harmonic transition-state theory on r2SCAN+rVV10//rev-vdW-DF2 gives CH<sub>3</sub>CH<sub>2</sub>I* → CH<sub>3</sub>CHI* + H* on Mo(110) precovered with 10.7 CO/nm² (periodic surface cell of 1.12 square nanometres) (remark: the same calculation in rev-vdW-DF2 missed its lab check on clean surfaces' barriers; the layer rearranges into a higher form than its reference, and a lower one may exist; an adsorbed state may be short-lived) a log10 of the backward rate constant in site⁻¹ s⁻¹ at 300 °C and unit coverages of 7.3.
harmonic transition-state theory on optB88-vdW//rev-vdW-DF2 predicts that the reaction RuCp2* + H* → Ru(Cp)* + CpH* on Ru(10-15) (remark: the same calculation in rev-vdW-DF2 missed its lab check on barriers; an adsorbate's ring lies on the surface, and has nearly left its metal; only an estimate, as no saddle converged) has a log10 of the backward rate constant in site⁻¹ s⁻¹ at 300 °C and unit coverages of -8.2.
harmonic transition-state theory on r2SCAN+rVV10//rev-vdW-DF2 gives CH<sub>3</sub>CH<sub>2</sub>I* → CH<sub>3</sub>CHI* + H* on Rh(111) precovered with 9.9 CO/nm² (periodic surface cell of 1.01 square nanometres) (remark: the same calculation in rev-vdW-DF2 missed its lab check on clean surfaces' barriers; the layer rearranges into a higher form than its reference, and a lower one may exist; an adsorbed state may be short-lived; the slab's lower magnetic state isn't used) a log10 of the backward rate constant in site⁻¹ s⁻¹ at 300 °C and unit coverages of 8.4.
harmonic transition-state theory on rev-vdW-DF2 gives the reaction HCHO* → HCO* + H* on Ir(111) precovered with 3.1 acac per nm² (1.61 nm² cell, acac: acetylacetonate) (remark: this method missed its lab check on clean surfaces' barriers; the layer rearranges into a lower form than its reference; the layer has a lower arrangement that the search missed; the layer rearranges into a higher form than its reference, and a lower one may exist; the search may have missed a lower arrangement of the layer; the saddle is mainly another motion than the bond's breaking) a log10 of the backward rate constant in site⁻¹ s⁻¹ at 300 °C and unit coverages of 8.2.